Simulation summary

crystal & theory & remark & result \\
\hline
melt-quenched amorphous Ta$_{0.4}$Zr$_{0.36}$Hf$_{0.24}$O$_{2.2}$ & r2SCAN+rVV10 & a learned potential made the glass & density 7.365 g/cm³; Young's modulus 107 GPa; mean coordination of the cations 6.17; mean bond length 2.066 Å; formation energy -3.39 eV/atom \\
melt-quenched amorphous Se$_{0.79}$As$_{0.21}$ & r2SCAN with HSE06's shift & a learned potential made the glass; this method failed a lab check: Tauc gap, between like materials & computed Tauc gap 1.52 eV \\
melt-quenched amorphous Si$_{0.54}$Ca$_{0.35}$La$_{0.11}$O$_{1.59}$ & r²SCAN & a learned potential made the glass & static dielectric constant 9.41 \\
melt-quenched amorphous Si$_{0.8}$Ti$_{0.15}$Al$_{0.05}$O$_{x}$ & r2SCAN+rVV10 & a learned potential made the glass & density 2.374 g/cm³; Young's modulus 63.8 GPa; mean coordination of the cations 4.05; mean bond length 1.660 Å; formation energy -3.01 eV/atom \\
melt-quenched amorphous Ge$_{0.36}$Te$_{0.31}$Si$_{0.17}$Sb$_{0.16}$ & r2SCAN+rVV10 & a learned potential made the glass & density 5.087 g/cm³; Young's modulus 39.0 GPa; mean coordination 3.26; mean bond length 2.593 Å; formation energy 0.102 eV/atom \\
melt-quenched amorphous lanthanum hafnium oxynitride (La$_{0.56}$Hf$_{0.44}$O$_{1.405}$N$_{0.21}$) & r2SCAN+rVV10 & a learned potential made the glass & density 7.536 g/cm³; Young's modulus 97.2 GPa; mean coordination of the cations 6.29; mean bond length 2.334 Å; formation energy -3.45 eV/atom \\
amorphous Ge27S56Te17 & r2SCAN with HSE06's shift & a learned potential made the glass & refractive index at 1550 nm 2.375 \\
melt-quenched amorphous La$_{0.52}$Si$_{0.3}$Al$_{0.18}$O$_{1.65}$ & r2SCAN+rVV10 & a learned potential made the glass & density 4.803 g/cm³; Young's modulus 78.5 GPa; mean coordination of the cations 5.70; mean bond length 2.236 Å; formation energy -3.47 eV/atom \\
melt-quenched amorphous silicon boron calcium oxynitride (Si$_{0.62}$B$_{0.27}$Ca$_{0.11}$O$_{1.298}$N$_{0.305}$) & r2SCAN with HSE06's shift & a learned potential made the glass & computed Tauc gap 6.17 eV; refractive index at 633 nm 1.587 \\
melt-quenched amorphous Si$_{0.78}$P$_{0.12}$Y$_{0.1}$O$_{x}$ & r²SCAN & a learned potential made the glass & static dielectric constant 5.04 \\
melt-quenched amorphous Al$_{0.78}$Mg$_{0.22}$O$_{x}$ & r²SCAN & a learned potential made the glass & static dielectric constant 8.66 \\
melt-quenched amorphous La$_{0.63}$Zr$_{0.29}$Al$_{0.08}$O$_{1.65}$ & r2SCAN with HSE06's shift & a learned potential made the glass & computed Tauc gap 5.16 eV; refractive index at 633 nm 2.059 \\
melt-quenched amorphous silicon-selenium (50 at.% Si and 50 at.% Se) & r2SCAN+rVV10 & a learned potential made the glass & density 3.229 g/cm³; Young's modulus 32.5 GPa; mean coordination 3.01; mean bond length 2.321 Å; formation energy -0.230 eV/atom \\
melt-quenched amorphous hafnium lanthanum oxynitride (Hf$_{0.91}$La$_{0.09}$O$_{0.82}$N$_{0.757}$) & r²SCAN & a learned potential made the glass & static dielectric constant 26.9 \\
melt-quenched amorphous silicon aluminum oxynitride (Si$_{0.53}$Al$_{0.47}$O$_{0.723}$N$_{0.695}$) & r2SCAN with HSE06's shift & a learned potential made the glass & computed Tauc gap 5.08 eV; refractive index at 633 nm 1.814 \\
amorphous Zr39Co27Ti21Ta13 & r²SCAN & a learned potential made the glass & density 7.990 g/cm³; mean coordination 12.4; mean bond length 2.932 Å; formation energy -0.00772 eV/atom \\
melt-quenched amorphous Sb$_{0.36}$Se$_{0.36}$As$_{0.28}$ & r²SCAN & a learned potential made the glass & static dielectric constant 27.8 \\
melt-quenched amorphous tin gallium indium oxide (Ga/(Sn+Ga+In) = 0.4, In/(Sn+Ga+In) = 0.11) & r²SCAN & a learned potential made the glass & static dielectric constant 13.5 \\
melt-quenched amorphous Hf$_{0.59}$Ta$_{0.22}$Al$_{0.19}$O$_{2.02}$ & r²SCAN & a learned potential made the glass & static dielectric constant 17.0 \\
amorphous Al59Mg34Ta7 oxide & r²SCAN & a learned potential made the glass & static dielectric constant 9.61 \\
melt-quenched amorphous As$_{0.44}$Se$_{0.3}$Sb$_{0.17}$Si$_{0.09}$ & r²SCAN & a learned potential made the glass & static dielectric constant 16.2 \\
amorphous Si81Mg19 oxynitride with 77% N & r2SCAN with HSE06's shift & a learned potential made the glass & computed Tauc gap 4.77 eV; refractive index at 633 nm 1.913 \\
melt-quenched amorphous hafnium barium oxynitride (Hf$_{0.65}$Ba$_{0.35}$O$_{0.986}$N$_{0.443}$) & r2SCAN with HSE06's shift & a learned potential made the glass & computed Tauc gap 3.57 eV; refractive index at 633 nm 2.145 \\
amorphous Ta67Ge33 oxide & r2SCAN+rVV10 & a learned potential made the glass & density 6.380 g/cm³; Young's modulus 79.0 GPa; mean coordination of the cations 5.19; mean bond length 1.903 Å; formation energy -2.63 eV/atom \\